RuO4 adsorbed on a full inhibitor layer of (dimethylamino)dimethyl(octyl)silane (bound by SiMe2(nOct)(NMe2) + H* → SiC10H23* + C2H7N; 0.7 per nm²) on methylated amorphous SiO2 with 2.8 Si-CH3/nm² and 1.4 OH/nm² (model of SiOCH) (cell footprint 1.45 nm², gas pressure set to 10 Pa) was studied in transition-state theory on rev-vdW-DF2//r2SCAN+rVV10 (remark: not checked against measurements; one patch of a glass that a learned potential made; the slab may have a lower form; with estimated vibrations), where its log10 θ_mol,eq (fractional, non-reactive) at 250 °C equals -8.9.